Computed values

orthorhombic Ba3Al2As4 in Pnma, orthorhombic was studied in r2SCAN and r2SCAN+rVV10, where its static ε_r equals 17.8.
Within HSE06+SOC, electron transport in marcasite-type ruthenium diarsenide in Pnnm, orthorhombic is found to have a thermopower S with 1e+18 carriers/cm³ at 900 K of -426 μV K⁻¹, a thermopower S with 1e+19 carriers/cm³ at 900 K of -456 μV K⁻¹, a thermopower S with 1e+20 carriers/cm³ at 900 K of -266 μV K⁻¹ and a thermopower S with 1e+21 carriers/cm³ at 900 K of -118 μV K⁻¹.
Ba2Hf3O8 in C2/m was studied in r2SCAN, where its Hf–O nearest-neighbor distance equals 2.05 Å and its Ba–O nearest-neighbor distance equals 2.58 Å.
orthorhombic Cu3Ag in Pmma, orthorhombic was studied in r2SCAN, where its ħω_p,a equals 8.7 eV, its b-axis plasma energy equals 8.9 eV and its plasma frequency ω_p along c equals 8.4 eV.
Within r2SCAN+U and HSE06, marokite-type trimanganese tetroxide is found to have an ω_LO,max of 706 cm⁻¹.
cubic Ag4(SO4)Te in P213, cubic was studied in r2SCAN, where its Ag root mean square displacement (1D RMSD) at 0 K equals 0.050 Å, its Te root mean square displacement (1D RMSD) at 0 K equals 0.041 Å, its S root mean square displacement (1D RMSD) at 0 K equals 0.047 Å and its O root mean square displacement (1D RMSD) at 0 K equals 0.071 Å.
Within r2SCAN and r2SCAN+rVV10, monoclinic Rb2Ba3Cu2Sb2S10 in C2/m, monoclinic is found to have an ω_LO,max of 414 cm⁻¹.
AgCrSe2 in R3m was studied in r2SCAN and HSE06, where its static ε_r equals 21.4.